DFT results

1. Ni5AgF12 in Cmmm: PBE+U energy of formation -2.2 eV per atom
2. TaW2Mo2 in I4/mmm: DFT-LDA energy of formation -0.1 eV per atom
3. Al3P2Sb in P3m1: r2SCAN+rVV10 (remark: doubtful: it includes the strain energy of another functional's geometry) energy of formation -0.5 eV per atom
4. SiIn in F-43m: DFT-LDA energy of formation 0.5 eV per atom
5. KFeZr2O6 in Amm2: DFT (PBE) (remark: not the ground state; doubtful: it includes the strain energy of another functional's geometry) energy of formation -2.4 eV per atom
6. ScGaS2Se in P2/m: PET-OMat-S (machine-learned potential) energy of formation -0.9 eV per atom
7. NbAlN2 in P3m1: DFT-LDA (remark: doubtful: it includes the strain energy of another functional's geometry) energy of formation -1.2 eV per atom
8. InGa2AlP4 in Cm: PET-OMat-S (machine-learned potential) energy of formation -0.4 eV per atom
9. SiSn in P-3m1: TPSS (remark: doubtful: it includes the strain energy of another functional's geometry) energy of formation 0.3 eV per atom
10. In2SbI in P63mc: PBE+D3(BJ) energy of formation -0.1 eV per atom
11. SnS2, two-dimensional structure: DFT (PBEsol) energy of formation -0.4 eV per atom
12. HfSi5Ge6 in C2: SevenNet-l3i5 (machine-learned potential) energy of formation 0.1 eV per atom